Computed values

Calculations on a stack of amorphous SiO2 between Mo(110) electrodes with 1.8 more O per nm² (interface 1) with r²SCAN (remark: one small model of the interface; the same calculation in HSE06 failed its lab check) yield an n-type Schottky barrier height (metal Fermi level to oxide CBM) of 2.70 eV. Calculations on the reaction CH3N(CH3)CH2C(CH2)O* → CH3N(CH2)CH2C(CH2)O* + H* on Cu(111) with rev-vdW-DF2 (remark: not checked against measurements) yield a reaction energy at infinite separation of the adsorbed species of 0.73 eV. With r²SCAN, we obtain for Na at an interstitial site in A-type lanthana (in the lowest form on its migration path) (remark: not checked against measurements) a min eig(P_ij), elastic dipole tensor, q = +1, E_F − E_VBM = 0 (positive for expansion) of 3.5 eV, a median eigenvalue of P_ij for q = +1 and E_F = E_v (positive = lattice expansion) of 3.5 eV and a most positive principal value of the elastic dipole tensor for charge state +1, Fermi level pinned at the VBM (positive for an expansive defect) of 5.6 eV. With CCSD(T)//ωB97X-D3(BJ), we obtain for the gas-phase dissociative ionization e⁻ + Hdmpd → CH3CCHC(CH2)CH3 + CH3⁺ + 2 e⁻ (parent molecule: 2,4-dimethyl-1,3-pentadiene) a 0 K thermochemical limit for the reaction of 13.87 eV. With r2SCAN-D4//ωB97X-D3(BJ), we obtain for the gas-phase dissociative electron attachment e⁻ + TeH → Te⁻ + H (remark: not checked against measurements) a 0 K thermochemical limit for the reaction of 0.82 eV. Calculations on a silicon dangling bond with three oxygen back bonds near the interface between SiO2 and the polar surfaces of 4H-SiC (4.6 Å into the amorphous SiO2 from interface 1, the Si face, (0001), of 4H-SiC against SiO2, total charge 0, reaction: Si-H + HCl → Si-Cl + H2) with r2SCAN+rVV10 + transition-state theory with a kT/h prefactor (remark: one path at one site in one model; the products have a lower arrangement; not checked against measurements) yield a log10 of the backward rate constant in s⁻¹, including ZPE correction, at 125 °C of -16.6 and a log10 of the backward rate constant in s⁻¹, including ZPE correction, at 400 °C of -4.3. Calculations on OH-terminated β-Ga2O3(010) (5.8 terminal and 5.8 bridging groups per nm²) after exchange of 8.7 OH groups per nm² for bromine (1.37 nm² cell) with r2SCAN+rVV10 (remark: a rebuilt layer, which a real surface needn't reach) yield a number of back bonds broken in the simulation cell of 3. With r²SCAN, we obtain for an ordered alloy with S on 1 of 8 N sites in AlN (P63mc) (wurtzite structure, neutral Al8N7S cell of symmetry P3m1, in tension along [0001], other stresses relaxed) (remark: run without spin, though a magnetic state lies lower at the highest stress) a ΔV/V_0 at 12.5% tensile strain of 9.3 %, a ΔV/V_0 at 13.1% tensile strain of 9.9 % and a ΔV/V_0 at 15% tensile strain of 12.4 %. With LAK on r2SCAN geometries, we obtain for an O atom (bonded to 4 In; 2.71 Å from the defect) at interstitial H (charge -1; as H on metal; nearest metals Zn at 1.7 Å, Zn at 1.8 Å, In at 2.6 Å, In at 2.9 Å and Ga at 3.0 Å) in amorphous In-Ga-Zn oxide (In:Ga:Zn = 5:1:6) (remark: such values missed their lab check; a learned potential made the glass; usually not the lowest form at this charge) a C_Q(¹⁷O) of 3.28 MHz. With scalar-relativistic r2SCAN, we obtain for an isolated system of one neutral tellurium atom and one neutral mercury atom (lowest electronic state found, classical scattering by the repulsive part of the potential, Hg striking Te at rest, by laboratory energy) (remark: not checked against measurements) a nuclear stopping cross-section ε_n at an incident energy of 257 eV of 716 eV Å², a nuclear stopping cross-section ε_n at an incident energy of 772 eV of 1430 eV Å², a nuclear stopping cross-section ε_n at an incident energy of 2572 eV of 2800 eV Å² and a nuclear stopping cross-section ε_n at an incident energy of 7716 eV of 4690 eV Å². With r2SCAN-D4/SMD//B3LYP-D4, we obtain for the aqueous cleavage of the Ge-Si bond of GeH(SiH3)F-SiH3 (a cluster model of SiGe) by OH⁻ (3 further explicit waters, etchant at 1 mol/L, associative path) (remark: this method missed its lab check; the change with temperature is unreliable; rough, as its top isn't a saddle; a lower path may exist; ωB97M-V's barriers for Ge and SiGe are far above those from measured etch rates) a base-10 logarithm of the per-bond Eyring rate in s⁻¹ at 80 °C and an etchant concentration of 1 mol L⁻¹ of -10.4. Calculations on acetylacetone (enol) adsorbed on β-Si3N4(0001) with 6.0 NH2 and 6.0 NH per nm² (coverage 0.67 per nm², intact) with RPBE-D3//r2SCAN+rVV10 (remark: not checked against measurements; at best metastable, as a reacted form is lower in r2SCAN+rVV10) yield an adsorption energy (negative if bound) of -0.54 eV. Calculations on SrTiO3 perovskite ((001) film clamped to the lattice of LaNiO3, space group I4cm) with r2SCAN+rVV10 (remark: not checked against measurements) yield a strain energy E_strain relative to the zero-stress cell of 56.8 meV per formula unit, an average in-plane stress (tensile positive) of -7.1 GPa and an epitaxial strain (biaxial, positive if tensile) of -2.35 %. With RPBE//rev-vdW-DF2, we obtain for the reaction Ir(acac)(CO)2* → Ir(CO)2* + acac* on Al/Ir-terminated IrAl(110) (acac: acetylacetonate) (remark: DFT didn't follow the whole path) an activation energy from the adsorbed reactant of 1.48 eV and a transition-state energy relative to the gas-phase reactant of 0.57 eV. Calculations on an O vacancy (charge +1; the missing O was bonded to 2 Ga and 1 Zn; nearest metals Ga at 1.7 Å, Zn at 2.6 Å, Zn at 3.1 Å, Ga at 3.2 Å and Zn at 3.5 Å) in amorphous mixed oxide of indium, gallium and zinc in the atomic proportions 1:3:6 with HSE06 on r2SCAN geometries (remark: not checked against measurements; a learned potential made the glass; this form is never the stable one in HSE06) yield a standard deviation of the full EPR spectrum due to In, Ga and H hyperfine splittings of 139.1 mT, a standard deviation σ of the entire In, Ga and H hyperfine pattern in ESR after removing the nucleus with the largest contribution of 25.1 mT and a spin-density participation ratio normalised to a cell of about 150 atoms of 0.021. With r2SCAN on r2SCAN+rVV10 geometries, we obtain for the reaction Ta-N + HF → Ta-F + H-N of one molecule with one Ta-N bond in Ta3N5 (amorphous) (at one 1.91 Å bond picked for a low product, with the attacked Ta bonded to 4 N, and the leaving N to 3 Ta at angles of 109° and 133° to the bond) (remark: the same calculation in r2SCAN+rVV10 missed its lab check on reaction energies; a learned potential made the glass; other bonds change too; the search is unsure in glasses with a metal; the molecule splits at another bond first; the attacked bond doesn't fully break) a reaction energy relative to the gas-phase molecule and the pristine glass (negative = exothermic) of -1.75 eV. Calculations on one gold atom on an unsupported, defect-free monolayer of GaS with RPBE on r2SCAN+rVV10 geometries (remark: not checked against measurements) yield an out-of-plane migration barrier through the layer, starting at the deepest site of 2.07 eV. With HSE06, we obtain for a regular Si-Si bond with added 2 H near the interface of SiO2 on Si(001) (0.2 Å into the amorphous SiO2 from interface 2) (remark: one site in one model; the passivant doesn't stay bonded at the defect; the defect moves or rebonds away from this site) a net spin magnetic moment in charge state +1 of 1 Bohr magnetons and a largest local magnetic moment by Hirshfeld analysis, on Si, charge state +1 of 0.51 Bohr magnetons. With HSE06 ΔSCF, we obtain for the mean line of the regular Si atoms inside the Si in a stack of pseudomorphic GaP on Si(001) (remark: one small model of the interface) a Si 2p XPS peak position in binding energy (Si VBM at zero, calibrated to one measured peak) of 99.10 eV. Calculations on a C atom (in C9H15Pt; bonded to 3 C and Pt) of the adsorbed product of the step Pt(MeCp)Me3 → C9H15Pt* + H* (Pt(MeCp)Me3 dissociates at a C-H bond of the ring's methyl) on clean Ir(111) (coverage 0.98 per nm²) with RPBE ΔSCF on r2SCAN+rVV10 geometries (remark: not checked against measurements; the product may have lower forms) yield a core-level C 1s binding-energy shift (relative to C bonded to 3 C and Pt in gaseous Pt(MeCp)Me3, after adding the adsorbate-free surface's work function) of -0.08 eV. Calculations on an O atom (bonded to 1 In, 1 Ga and 2 Zn; 2.99 Å from the defect) at an O vacancy holding one H (charge -1; as H on metal; the missing O was bonded to 2 In and 2 Zn; nearest metals Zn at 1.6 Å, Zn at 2.2 Å, In at 2.3 Å, In at 2.6 Å and Zn at 3.1 Å) in a-InGaZnO4 with r²SCAN (remark: such values missed their lab check; a learned potential made the glass; it may ionize in a larger cell; metals trap two of the electrons, and in HSE06 such forms are almost never as stable as charge +1; includes a lasting rearrangement of the glass) yield a C_Q(¹⁷O) of -3.12 MHz and a η (EFG) of 0.66. With B3LYP-D4/C-PCM, we obtain for the second transition state in the aqueous cleavage of the Ge-O bond of GeF3-OSiH3 (a cluster model of SiGe's oxide) by HCl (3 further explicit waters, etchant at 1 mol/L, its parts already together, associative path; at this point: Ge-O forms and H transfer) a length of the Ge–O bond to the leaving group of 1.814 angstrom, an imag. freq. (abs. value) of 51 cm⁻¹, a r(Ge–O, forming) of 3.270 angstrom and an angle between the incoming and leaving groups at the reaction center of 70 degrees. With HSE06, we obtain for an In atom (bonded to 6 O at 2.11 to 2.26 Å; 0.3 Å into the amorphous HfO2 from the interface) in a stack of all-amorphous HfO2-on-In2O3 stack (remark: one small model of the interface) a ground-state In partial charge from intrinsic atomic orbitals of 1.21 e. Calculations on an extra Co atom in organosilicate glass (SiCOH) with one methyl group to each Si (mean over cells' lowest sites) with HSE06 on r2SCAN geometries (remark: not checked against measurements; the glass is a bond-switching model) yield a (+2/+1) thermodynamic transition level above the valence band edge of 1.97 eV, a (+1/0) thermodynamic transition level above the valence band edge of 4.27 eV and a (0/-1) thermodynamic transition level above the valence band edge of 5.20 eV.